r2SCAN on r2SCAN+rVV10 geometries predicts that a surface Ir atom (bonded to H and 9 Ir; level with the adsorbate-free surface's top heavy atom; one of 3 alike) beside reacted SiH2(NMe2)2 (split into C4H12N2Si (on Ir) and 2 × H (on Ir)) on bare Ir(111) slab (coverage 0.98 per nm²) (remark: other products may be lower) has a ground-state Bader charge of Ir of -0.06 e and a Bader charge on Ir in the core-hole state, including the charge of the hole of -0.21 e.
r²SCAN predicts that an extra iridium atom in a bond-switched, ordinary-density glassy SiO₂ model (charge +1, mean over cells' lowest sites) (remark: the glass is a bond-switching model) has an atoms-in-molecules (AIM) charge on Ir of 0.42 e and a total spin moment of the cell of 1 Bohr magnetons.
r²SCAN gives amorphous La₂O₃ with one added Ir atom (charge +1, mean over cells) (remark: a learned potential made the glass) a Bader charge on the iridium (Ir) atom at the migration transition state of 0.35 e, a total magnetization at the diffusion saddle point of 0.7 Bohr magnetons, a NN distance of Ir (migration transition state, TS) of 2.02 Å and a transition-state strain energy of the glass matrix for migration of 1.08 eV.
r²SCAN gives amorphous HfAl₂O₅ with one added Ir atom (charge +1, mean over cells) (remark: a learned potential made the glass; an electronic state is unsure) a Bader charge on the iridium (Ir) atom at the migration transition state of 0.39 e, a total magnetization at the diffusion saddle point of 1 Bohr magnetons, a NN distance of Ir (migration transition state, TS) of 1.99 Å and a transition-state strain energy of the glass matrix for migration of 2.40 eV.